First-principles data

## baddeleyite-type HfO$_2$, Cu-In pair ($\mathrm{Cu_{i}}$–$\mathrm{In_{Hf}}$), charge -1, spin 1/2, about C1 symmetry, nucleus: Hf with 7 O at 2.07 to 2.28 Å and 1 Cu at 2.69 Å, 2.69 Å from the atom with the most spin
PBEsol on HSE06 geometries results
remark: this charge is never the stable one
atomic spin population (Voronoi partitioning): 0.084 electrons

## 4H-SiC (space group P6$_3$mc, #186), P-Mg pair ($\mathrm{P_{C}}$–$\mathrm{Mg_{Si}}$), 4H polytype, charge +2, spin 3/2, on the quasi-cubic site of C and the quasi-cubic site of Si, about C3v symmetry, nucleus: Si with 4 C at 1.85 to 1.88 Å, 1.85 Å from the atom with the most spin, mean of 6 alike
HSE06 results
atomic spin population (Voronoi partitioning): 0.000 electrons
net s-electron spin within the atom's projector augmented-wave sphere: -0.004 electrons
p-orbital spin population in the atom's PAW sphere: -0.007 electrons
integrated d spin density inside the atomic PAW sphere: 0.009 electrons